Calculated properties

orthorhombic V6NbMo in Amm2 was studied in MACE-MPA-0 (machine-learned potential), where its formation energy equals -0.01 eV/atom.